First-principles data

## stepped Si(001)-2x1:H surface, SB steps, no rebonding at the edge, reaction Si2H6(g) + H* → Si2H5* + H2(g) (exchange with a surface group; the molecule's Si atom gives one of its own H atoms to the leaving group, and takes the surface's) at a surface Si atom at a step's edge, in-plane supercell area 4.73 nm²
transition-state theory on ωB97M-V//r2SCAN+rVV10 results
remark: not checked against measurements
lg(k/s⁻¹), adsorbed state → TS, at 800 °C: 3.5
lg(k/s⁻¹), adsorbed state → TS, at 1000 °C: 5.2

## hydroxylated α-cristobalite SiO2(101) with 4.9 single silanols per nm², reaction O-Hf(NEtMe)3* + HCOOH → O-Hf(NEtMe)2(O2CH)* + HNEtMe (co-reactant's ligand exchange; following O-H* + Hf(NEtMe)4 → O-Hf(NEtMe)3* + HNEtMe; the grafted Hf is bonded to one O and one OH of the surface), in-plane supercell area 1.63 nm²
transition-state theory on ωB97M-V//r2SCAN+rVV10 results
remark: r2SCAN+rVV10 missed its lab check on barriers; a higher saddle may lie on the way; a lower path may exist; the saddle may be that of another motion
lg(k/s⁻¹), adsorbed state → TS, at 300 °C: 7.5
lg(k/s⁻¹), adsorbed state → TS, at 400 °C: 8.3